Calculated properties

DFT (LDA) gives the (10-10) surface plane of hexagonal TiPo in P6_3/mmc (12.9 Å thick film) an E_surf of 0.6 J/m^2.

DFT-PBEsol gives the (010) surface plane of monoclinic MgCdSeTe in Cc (8.8 Å thick film) an E_surf of 0.3 J/m^2.

PET-OMAD-S (machine-learned potential) predicts that the (110) surface plane of tetragonal AgAl8 in I4/mmm (12.1 Å thick film) has an E_surf of 1.0 J/m^2.

DFT-PBEsol gives the (101) surface plane of tetragonal Sc3Pt2In in P4/mmm (9.4 Å thick film) an E_surf of 1.6 J/m^2.

DFT (r2SCAN) gives the (100) surface plane of tetragonal SrPt2GaAl in I-4m2 (8.4 Å thick film) an E_surf of 1.1 J/m^2.

MACE-MPA-0 (machine-learned potential) predicts that the (010) surface plane of R-Nb2O5 (5.7 Å thick film) has an E_surf of 0.6 J/m^2.

N12 predicts that the (001) surface of NiGe4 in P4/nbm (10.4 Å film) (remark: doubtful: it includes the strain energy of another functional's geometry) has an E_surf of 0.6 J/m^2.

hybrid DFT (HSE06) gives the (11-20) surface plane of trigonal GaBN2 in P3m1 (4.3 Å thick film) an E_surf of 1.1 J/m^2.

DFT (r2SCAN) gives the (110) surface plane of perite (PbBiO2Cl) (20.4 Å thick film) an E_surf of 0.4 J/m^2.

HISS gives the (110) surface plane of tetragonal Ti4Al5 in I4/mmm (12.2 Å thick film) (remark: doubtful: it includes the strain energy of another functional's geometry) an E_surf of 2.0 J/m^2.

r2SCAN+SOC predicts that the (11-20) surface plane of rhombohedral MgPb2Sn2S5 in R3m (8.0 Å thick film) (remark: doubtful: it includes the strain energy of another functional's geometry) has an E_surf of 0.1 J/m^2.

DFT (LDA) gives the (10-10) surface of NpIrSn in P-62m (6.3 Å film) (remark: doubtful: it includes the strain energy of another functional's geometry) an E_surf of 1.7 J/m^2.

WC gives the (100) surface plane of tetragonal BaAu2Ga2 in I4/mmm (6.8 Å thick film) (remark: doubtful: it includes the strain energy of another functional's geometry) an E_surf of 0.9 J/m^2.

DFT-PBEsol gives the (110) surface plane of tetragonal TaW2Mo in P4mm (9.0 Å thick film) an E_surf of 3.3 J/m^2.

DFT-PBEsol gives the (001) surface of Ba2Ag2S2Se in C2/m (11.9 Å film) an E_surf of 0.3 J/m^2.

DFT (r2SCAN) predicts that the (110) surface of MnRuNiAl in F-43m (4.1 Å film) has an E_surf of 2.2 J/m^2.